Calculated properties

- orthorhombic Cu3GaTe4 (Pmn21, No. 31): r2SCAN+rVV10, harmonic minimum r2SCAN phonon frequency at cell-doubling zone-boundary points (negative if imaginary) 30 cm⁻¹, max. phonon frequency at q = 0 (r2SCAN, without NAC) 204 cm⁻¹, r2SCAN wavenumber of the lowest Γ-point optical phonon (negative when imaginary) 44 cm⁻¹, r²SCAN mean phonon frequency 132 cm⁻¹, phonon zero-point energy computed with the r2SCAN functional 24.6 meV atom⁻¹, r2SCAN first phonon gap ω_top/ω_bottom (no gap = 1) 1.17
- SrPtGe (P213): r2SCAN+rVV10, harmonic minimum r2SCAN phonon frequency at cell-doubling zone-boundary points (negative if imaginary) 39 cm⁻¹, max. phonon frequency at q = 0 (r2SCAN, without NAC) 257 cm⁻¹, r2SCAN wavenumber of the lowest Γ-point optical phonon (negative when imaginary) 46 cm⁻¹, r²SCAN mean phonon frequency 130 cm⁻¹, phonon zero-point energy computed with the r2SCAN functional 24.2 meV atom⁻¹, ω_upper/ω_lower of the lowest phonon gap (r2SCAN+vdW, 1 for no gap) 1.63
- rhombohedral Sr8PtN4 (R-3m, No. 166): r2SCAN+rVV10, harmonic minimum r2SCAN phonon frequency at cell-doubling zone-boundary points (negative if imaginary) 27 cm⁻¹, max. phonon frequency at q = 0 (r2SCAN, without NAC) 419 cm⁻¹, r2SCAN wavenumber of the lowest Γ-point optical phonon (negative when imaginary) 51 cm⁻¹, r²SCAN mean phonon frequency 180 cm⁻¹, phonon zero-point energy computed with the r2SCAN functional 33.5 meV atom⁻¹, ω_upper/ω_lower of the lowest phonon gap (r2SCAN+vdW, 1 for no gap) 1.2
- rhombohedral CdGaSbTe (R3m, No. 160): r2SCAN+rVV10, harmonic minimum r2SCAN phonon frequency at cell-doubling zone-boundary points (negative if imaginary) 26 cm⁻¹, max. phonon frequency at q = 0 (r2SCAN, without NAC) 211 cm⁻¹, r2SCAN wavenumber of the lowest Γ-point optical phonon (negative when imaginary) 34 cm⁻¹, r²SCAN mean phonon frequency 123 cm⁻¹, phonon zero-point energy computed with the r2SCAN functional 22.8 meV atom⁻¹, r2SCAN first phonon gap ω_top/ω_bottom (no gap = 1) 1.04
- rhombohedral Th2BI2 (R-3m, No. 166): r2SCAN+rVV10, harmonic minimum r2SCAN phonon frequency at cell-doubling zone-boundary points (negative if imaginary) 12 cm⁻¹, max. phonon frequency at q = 0 (r2SCAN, without NAC) 409 cm⁻¹, r2SCAN wavenumber of the lowest Γ-point optical phonon (negative when imaginary) 58 cm⁻¹, r²SCAN mean phonon frequency 142 cm⁻¹, phonon zero-point energy computed with the r2SCAN functional 26.4 meV atom⁻¹, r2SCAN first phonon gap ω_top/ω_bottom (no gap = 1) 1.89
- orthorhombic silver sulfide (Ag2S) (Cmcm, No. 63): r2SCAN+rVV10, harmonic minimum r2SCAN phonon frequency at cell-doubling zone-boundary points (negative if imaginary) 17 cm⁻¹, max. phonon frequency at q = 0 (r2SCAN, without NAC) 280 cm⁻¹, r2SCAN wavenumber of the lowest Γ-point optical phonon (negative when imaginary) 33 cm⁻¹, r²SCAN mean phonon frequency 125 cm⁻¹, phonon zero-point energy computed with the r2SCAN functional 23.3 meV atom⁻¹, r2SCAN first phonon gap ω_top/ω_bottom (no gap = 1) 1.53
- trigonal Pt2InTe3 (P-3m1, No. 164): r2SCAN+rVV10, harmonic minimum r2SCAN phonon frequency at cell-doubling zone-boundary points (negative if imaginary) 34 cm⁻¹, max. phonon frequency at q = 0 (r2SCAN, without NAC) 183 cm⁻¹, r2SCAN wavenumber of the lowest Γ-point optical phonon (negative when imaginary) 66 cm⁻¹, r²SCAN mean phonon frequency 118 cm⁻¹, phonon zero-point energy computed with the r2SCAN functional 21.9 meV atom⁻¹, r2SCAN first phonon gap ω_top/ω_bottom (no gap = 1) 1.06
- orthorhombic Ag2GeS3 (Cmc21, No. 36): r2SCAN+rVV10, harmonic minimum r2SCAN phonon frequency at cell-doubling zone-boundary points (negative if imaginary) 5 cm⁻¹, max. phonon frequency at q = 0 (r2SCAN, without NAC) 421 cm⁻¹, r2SCAN wavenumber of the lowest Γ-point optical phonon (negative when imaginary) 23 cm⁻¹, r²SCAN mean phonon frequency 181 cm⁻¹, phonon zero-point energy computed with the r2SCAN functional 33.7 meV atom⁻¹, r2SCAN first phonon gap ω_top/ω_bottom (no gap = 1) 1.12